YNiB4 (I4/mmm) by r2SCAN → average volume per atom 10.0 Å3/atom
tetragonal CuKCs₂O₂ (P4₂/mnm) by r2SCAN → net magnetization 0.00 μB per atom
cubic Ni₃BaAs₃ (Pm3̄n) by r2SCAN → formation enthalpy -0.56 eV per atom
TiTaO4 (P2/c) by r2SCAN → average volume per atom 11.2 Å3/atom